First-principles data

When a Ga-on-Ge substitution (Ga_Ge) in Mg6Ba2Ge3 in P31m (1 in 9) is calculated with HSE06, the substitutional energy is 0.60 eV.

We ran HSE06 on C substituting for As (next to 4 In) in In3GaPAs3 in P1 (1 in 12) and found that its substitutional energy is 3.51 eV.

We ran r2SCAN on a Cu-on-Zn substitution (Cu_Zn) (site 1 of 3) in ordered Cd0.5Zn0.5Te in P1 (1 in 6) and found that its substitutional energy is 1.37 eV.

We ran r2SCAN on an In-on-Zn substitution (In_Zn) in ZnNiAs in F-43m (1 in 8) and found that its substitutional energy is 0.32 eV.

When a Zr-on-Sc substitution (Zr_Sc) (10-fold site) in Zn4RuSc2 in P4/nmm (1 in 8) is calculated with vdW-DF2, the substitutional energy is 0.41 eV.

When a Ta-on-Al substitution (Ta_Al) (6-fold site) in Al3Pt2 in P-3m1 (1 in 18) is calculated with AM05 (remark: doubtful: it includes the strain energy of another functional's geometry), the substitutional energy is 2.34 eV.

When a N-on-O substitution (N_O) in RuO2 in Pa-3 (1 in 32) is calculated with TM (remark: doubtful: it includes the strain energy of another functional's geometry), the substitutional energy is 2.67 eV.

When Ga substituting for Sb (11-fold site) in Li2Sb in P-62c (1 in 12) is calculated with MACE-MPA-0 (machine-learned potential) (remark: doubtful), the substitutional energy is 1.18 eV.

We ran SevenNet-l3i5 (machine-learned potential) on a Co-on-Rh substitution (Co_Rh) in PtRhGe in F-43m (1 in 8) and found that its substitutional energy is 0.81 eV.

When Se substituting for P in U2PN2 in P-3m1 (1 in 6) is calculated with HSE06 (remark: doubtful: it includes the strain energy of another functional's geometry), the substitutional energy is -1.50 eV.

When an In-on-Hg substitution (In_Hg) in wurtzite-stannite HgCu2SiS4 (1 in 4) is calculated with LDA (remark: doubtful: it includes the strain energy of another functional's geometry), the substitutional energy is 0.13 eV.

We ran r²SCAN+D3(BJ) on a Cd-on-Hf substitution (Cd_Hf) in 1T-HfTe2 (1 in 9) and found that its substitutional energy is 3.04 eV.

We ran PBEsol on Ta substituting for Ti in TiWPt2Si4 in P4/mmm (1 in 4) and found that its substitutional energy is 0.79 eV.

When a W-on-Nb substitution (W_Nb) in NbB2 in P-3m1 (1 in 18) is calculated with PBEsol, the substitutional energy is 1.90 eV.

We ran GAM on Si substituting for In (site 1 of 3) in In5Sn3 in P4/mmm (1 in 20) (remark: doubtful: it includes the strain energy of another functional's geometry) and found that its substitutional energy is 1.40 eV.

We ran r2SCAN on a Mn-on-Ni substitution (Mn_Ni) (11-fold site) in Ni2Ge in P63/mmc (1 in 24) (remark: doubtful: it includes the strain energy of another functional's geometry) and found that its substitutional energy is 0.82 eV.